DFT results

| crystal | space group | functional | states at the Fermi level [per eV per atom] |
|---|---|---|---|
| LiLa2Te4 | P21/m | r2SCAN+rVV10 | 0.10 |
| CrNiPd4 | C2/m | r2SCAN meta-GGA | 0.87 |